Calculated properties

compound	symmetry	case	method	remark	result
molybdenum diarsenide (MoAs2)	C2/m	relaxed using the r2SCAN functional, b the shortest axis and a the longest	DFT-PBEsol	-	Fermi velocity averaged over the Fermi surface 4.10 ×10⁵ m/s
clean (100) surface of MgO	-	reaction Mg* + Hdmae(g) → Mg(dmae)* + H* (on O) (dmae = 2-dimethylaminoethoxide) at a top Mg atom (originally bonded to 5 O), cell area 1.41 nm²	ωB97M-V//r2SCAN+rVV10	not checked against measurements	reaction energy ΔE for taking up the ligand -1.05 eV
zirconium monosilicide (ZrSi)	Cmcm	Si self-interstitial (Si_i)	DFT (r2SCAN)	-	relaxation volume in a 192-site supercell 20.1 Å3; distance from the point-defect atom to the closest silicon atom 2.28 angstrom; QTAIM charge of the Si defect atom -1.22 e
InGaZnO4 (amorphous, low density, 4.75 g/cm³)	-	Ga atom (bonded to 4 O; 3.29 Å from the defect) at interstitial H (charge -1; as H on metal; nearest metals Ga at 1.6 Å, Zn at 2.4 Å, Ga at 3.3 Å, Zn at 3.4 Å and Zn at 3.5 Å)	LAK on r2SCAN geometries	such values missed their lab check; a learned potential made the glass; usually not the lowest form at this charge	⁷¹Ga NMR quadrupolar coupling parameter C_Q -18.2 MHz
β-Si3N4(0001) slab terminated by 6.0 NH2 and 6.0 NH per square nanometer of surface	-	N atom (in C6H23HfN6Ti; bonded to H, Ti and Hf; donating an H bond to N) of the adsorbed product of the step Hf-N-H* + Ti(NMe2)4 → Hf-N-Ti(NMe2)3* + HNMe2 (earlier: HfCl4 binds at N-H and loses Cl as HCl, then NH3 replaces the grafted group's Cl with NH2, releasing HCl (three times)), coverage = 0.67/nm2	HSE06 ΔSCF on r2SCAN+rVV10 geometries	its lab check passed, but had no case like this; the product may have lower forms	BE(N 1s) relative to E_vac of the surface prior to adsorption (single-line experimental calibration) 399.39 eV; N 1s relative binding energy (substrate line set to zero) -1.05 eV
adsorbed BC on Al-terminated Al3Ta(110)	-	-	RPBE//rev-vdW-DF2	the same calculation in rev-vdW-DF2 missed its lab check	formation energy referenced to gas-phase BH3, CH4 and H2 1.99 eV
one Cl atom replacing one O atom in amorphous Ga-Zn oxide (Ga:Zn atomic ratio 1:5)	-	O site with Ga–O = 1.84 Å and Zn–O = 1.96, 2.06, 2.15 Å before defect formation, EF = E_CBM, chemical potentials from ½Cl2 and ½O2	HISS	a learned potential made the glass; not checked against measurements; one site in one model; the ion has left its site, so it's more like an interstitial near a neutral vacancy	formation energy of the defect in the -1 charge state 1.86 eV
slab of Ge(111) whose top-layer atoms are each capped with one Cl	-	etch step (*Ge)3GeCl + H2O(g) + H2O(g) → (*Ge)3Ge(OH) + HCl(g) + H2O(g) (H2O replacing Cl, with a second H2O as the proton's relay), in-plane cell area of 1.25 nm²	r2SCAN+rVV10	not checked against measurements	total adsorption energy of the two co-adsorbed reactants (negative for exothermic adsorption) -0.50 eV; reaction energy from separated reactants to separated products 0.52 eV; reaction energy ΔEr (free reactants to adsorbed products, desorption excluded) -0.18 eV; energy required to desorb both gaseous products 0.70 eV
NH3-assisted SiF3-N(SiH3)2 + H2O reaction (aqueous Si–N cleavage, silicon nitride cluster model)	-	3 additional explicit water molecules, 1 M etchant, associative mechanism	ωB97M-V/C-PCM//B3LYP-D4	this method missed its lab check; in ωB97M-V/SMD it lies below a neighboring minimum, so is no barrier from that side	Gibbs free energy of TS2 (2 H transfers) relative to the separated reactants at 25 °C 7.3 kJ/mol
N(ads) on tetragonal WSi2(112), Si-terminated	-	-	rev-vdW-DF2	this method missed its lab check	formation energy with NH3(g) and H2(g) as reference states -0.13 eV
SiMe3(OMe) adsorbed on bare α-Al2O3(0001)	-	undissociated, 0.73 molecules/nm²	r2SCAN+rVV10	at best metastable, as a reacted form is lower in r2SCAN+rVV10	net charge of the adsorbed species by Bader partitioning 0.00 e; adsorption-induced vacuum level shift -0.74 eV
a-Si:H supercell of composition H12Si108 (hydrogen atomic fraction 10%)	-	reaction Si-Si + H2 → Si-H + H-Si of one molecule with one Si-Si bond, at one 2.33 Å bond picked as typical, with the attacked Si bonded to 4 Si, and the leaving Si to 4 Si at angles of 89°, 111° and 134° to the bond, with the molecule beside it, before it reacts	r2SCAN+rVV10	a learned potential made the glass	distance between the attacked and leaving Si atoms 2.33 angstrom; distance between the attacked Si and the attacking H of the molecule 3.47 angstrom; distance between the molecule's attacking and transferred hydrogen atoms 0.75 angstrom; leaving Si–transferred H separation 3.32 angstrom
Ir(111) slab with a single Sn-for-Ir substitution at 4.4 Å depth	-	-	RPBE on rescaled rev-vdW-DF2 geometries	the same calculation in rev-vdW-DF2 missed its lab check on pure metals	energy to substitute tin for iridium, with solid α-tin and solid iridium as reservoirs 0.83 eV
Si(110) surface with all other sites capped by H	-	cell's unreacted Si-H bonds (9, held in place) around the step GeH3* → GeH* + H2(g) (at two bonded surface atoms (Si-GeH3 and Si-H)), simulation cell of 1.3 nm²	PBEsol Born charges	not checked against measurements; rough, from few k-points	total IR int. of their str. modes (before step, out-of-plane E-field) 55 km/mol
antipolar orthorhombic (Pbca) ZrO2 with Y on 12.5% of the cation sites and compensating vacancies on 3.12% of the O sites, with the dopants filling adjacent cation planes in turn, normal to the polar phase's c axis	-	no applied stress or strain, modeled with a Zr28Y4O62 cell	HSE06 on r2SCAN+rVV10 geometries	not checked against measurements; the polar phase is strongly distorted	ΔE relative to the polar Pca2_1 phase 0.4 meV per formula unit
Ru(10-10) slab with a single Cl-for-Ru substitution at 0.7 Å depth	-	relaxed Cl position: off-site	BEEF-vdW on rescaled rev-vdW-DF2 geometries	the same calculation in rev-vdW-DF2 missed its lab check on pure metals	E_f(Cl_Ru) vs. HCl(g) − 0.5 H2(g) and solid Ru -0.08 eV; segregation energy E_seg with respect to the same type of site at a depth of 4.6 Å (negative if this site is favoured) -4.64 eV
surface reaction TiCl2(ads) + H(ads) → TiCl(ads) + HCl(ads) on N/Ti-terminated TiN(100)	-	-	rev-vdW-DF2	the saddle is only one stage's, and another may be higher; freeing the products takes more than this barrier; DFT didn't follow the whole path; a reactant or product has no intact minimum	TS Ti···Cl distance (bond cleavage) 3.53 angstrom; chlorine-hydrogen distance in the activated complex (bond being formed) 1.30 angstrom; TS imaginary mode frequency with a frozen slab (absolute value) 47 cm^-1; Bader charge on the adsorbate in the transition state (net) 0.13 e; ΔE_ZPE‡ for the forward reaction 0.01 eV
amorphous SiO2 with 4.1 OH per nm²	-	reaction Ru(tmm)(CO)3 → Ru(tmm)(CO)2* + CO (Ru(tmm)(CO)3 = tricarbonyl(trimethylenemethane)ruthenium) at a full inhibitor layer of HCOOH (bound by HCOOH + OH* → CHO2* + H2O; 4.1 per nm²), 1.45 nm² cell, gas at 10 Pa	transition-state theory on optB88-vdW//r2SCAN+rVV10	not checked against measurements; an unconfirmed saddle; one patch of a glass that a learned potential made; the separated products may be too high; the slab has a lower form; with estimated vibrations	base-10 logarithm of the per-site net rate in s⁻¹ at 150 °C, assuming no competing reactions -14.4; base-10 logarithm of the per-site net rate in s⁻¹ at 250 °C, assuming no competing reactions -11.8; base-10 logarithm of the per-site net rate in s⁻¹ at 350 °C, assuming no competing reactions -10.1
MnP-type NiSi(010) / C11b MoSi2(110) junction	-	bottom layer named first, 5:8 surface-cell coincidence, residual strain ≤ 2.4%, close-packed rows at 2° to those of the preceding crystal	DFT (r2SCAN)	this method missed its lab check; an idealized interface; a lower structure may exist	work of adhesion (W_adh) between the lower NiSi slab and the upper MoSi2 slab 3.14 J/m2
V_O near the m-HfO2(001)/a-SiO2 interface	-	2.5 Å into the monoclinic HfO2 from interface 1, total charge +2, reaction: H in the O vacancy + H on a nearby anion → the vacancy + H2	DFT (r2SCAN)	one path at one site in one model; only H's modes are counted; not checked against measurements	zero-point vibrational energy (ZPVE) correction to the forward barrier height, with H -0.117 eV; change in forward barrier height due to zero-point energy, deuterated -0.083 eV; ZPE correction to the reverse activation energy (H) -0.072 eV; ZPVE correction to the reverse reaction barrier with D -0.051 eV; ZPE correction to ΔE_rxn with ordinary hydrogen (protium) -0.045 eV; ΔE_ZPE (reaction, D) -0.032 eV
the gas-phase reaction Hf(CH3O)3Cp + SiH3NHSiH3 → Hf(N(SiH3)2)(CH3O)2Cp + CH3OH	-	second reactant: a molecular model of an imide bridge; surface modeled: silicon nitride	transition-state theory with Eckart tunneling on PBE0-D3(BJ)//ωB97X-D3(BJ)	not checked against measurements	log10 of the high-pressure-limit rate constant (cm³ molecule⁻¹ s⁻¹) at 100 °C -20.4; log10 of the high-pressure-limit rate constant (cm³ molecule⁻¹ s⁻¹) at 200 °C -19.6; log10 of the high-pressure-limit rate constant (cm³ molecule⁻¹ s⁻¹) at 300 °C -19.1; log10 of the high-pressure-limit rate constant (cm³ molecule⁻¹ s⁻¹) at 400 °C -18.7
interstitial H in amorphous In-Ga oxide (In:Ga = 2:1)	-	charge -1, as a hydroxyl whose O is bonded to In at 2.08 Å, In at 2.18 Å, with the next O 1.63 Å from H	DFT (r2SCAN)	a learned potential made the glass; this method's wavenumbers just missed their lab check	ω(O-H), harmonic stretch 3063 cm^-1; length of the O–H bond 0.995 angstrom; Bader charge on H 0.60 e
organosilicate glass (SiCOH) with CH2 as a quarter of its bridges	-	-	r2SCAN on r2SCAN+rVV10 cells	the glass is a bond-switching model	static dielectric constant 3.51; electronic dielectric constant 2.25
clean m-ZrO2(-111)	-	surface O atom (bonded to 3 Zr, and to C of the adsorbate; 0.4 Å below the adsorbate-free surface's top heavy atom) beside intact adsorbed acetic acid, coverage = 0.75/nm2	r2SCAN+rVV10	at best metastable, as a reacted form is lower	O-Zr bond length (min) 2.24 angstrom; largest bonded O–Zr distance 2.46 angstrom; surface–adsorbate O–C bond length 1.43 angstrom
single Li atom adsorbed on a suspended 2H-MoTe2 monolayer	-	-	r2SCAN+rVV10 + SOC	such values missed their lab check	(+/0) charge transition level above the VBM 0.72 eV; (+/0) charge transition level below the CBM 0.31 eV; position of the +1/0 defect transition level relative to E_vac -4.22 eV; (0/−) charge transition level above the VBM 1.39 eV; (0/−) charge transition level below the CBM -0.36 eV; position of the 0/-1 defect transition level relative to E_vac -3.55 eV
Si0.5Ge0.5(100), with OH on each dimer's Si and H on its Ge, on alternate sides of the row	-	reaction O-H* + MoO2Cl2 → O-MoO2Cl* + HCl (first ligand exchange), surface supercell of 1.22 nm²	rev-vdW-DF2//r2SCAN+rVV10	r2SCAN+rVV10 missed its lab check on barriers; one random arrangement of the alloy	activation barrier relative to the adsorbed state 0.59 eV; apparent activation energy (TS relative to the separated reactants) -0.16 eV; Ea,rev (from adsorbed products) 0.67 eV; overall activation energy, largest rise from any state to a later one, with desorption included 0.59 eV
hafnium lead carbide (Hf2PbC)	P6_3/mmc	-	DFT (r2SCAN)	not checked against measurements	λe-ph 0.417; transport electron-phonon coupling constant λtr along a 0.448; c-axis transport electron–phonon coupling constant 0.429; ω_log 15.6 meV
m-phase HfO2 (P21/c) containing aluminum at 6.25% and tantalum at 6.25% of all cations	-	epitaxially strained to the (001) plane of the polar phase at 0% biaxial strain, in its own lowest-energy orientation, single Hf28Al2Ta2O64 SQS	DFT-PBEsol	not checked against measurements	calculated band-gap energy (counting any defect levels) 3.66 eV
nitrogen vacancy near the interface of (0001)-oriented Al0.25Ga0.75N with Al2O3	-	1.5 Å into the Al0.25Ga0.75N from interface 1, the Ga face, (0001), of Al0.25Ga0.75N against Al2O3, total charge +2, reaction: H in the N vacancy → the vacancy + H on a nearby anion	HISS + transition-state theory with a kT/h prefactor	one path at one site in one model; the products have a lower arrangement; not checked against measurements	log10 kr (s⁻¹, ZPE-corrected, T = 125 °C) 1.5; log10 kr (s⁻¹, ZPE-corrected, T = 400 °C) 6.4
the reaction COOH* → CO2* + H* on Si-terminated Mo3Si(110)	-	-	rev-vdW-DF2	not checked against measurements	ΔE of reaction with adsorbates at infinite separation 0.07 eV
clean GaP(110) surface	-	reaction SiH4(g) → SiH3* + H* (dissociative adsorption; SiH3 goes to the P atom and H to the Ga atom) at two bonded surface atoms (bare Ga and bare P), simulation cell of area 1.25 nm²	r2SCAN+rVV10	this method missed its lab check on barriers	energy barrier relative to the adsorbed reactants 1.08 eV; ΔE‡ relative to separated reactants 0.69 eV; reverse barrier 1.61 eV; effective barrier (largest climb from any state to a later one along the reaction path) 1.08 eV
layer of Cl adatoms on Si-terminated ZrSi2(021) (lattice parameters c < a < b)	-	A = 0.92 nm²	harmonic free energies on optB88-vdW//rev-vdW-DF2	not checked against measurements; rough, and ignores reactions; a lower bound, as no denser layer was counted	equilibrium coverage at 200 °C and 10 Pa Cl2 10.9 per nm²; equilibrium coverage at 300 °C and 10 Pa Cl2 10.9 per nm²; equilibrium coverage at 400 °C and 10 Pa Cl2 10.9 per nm²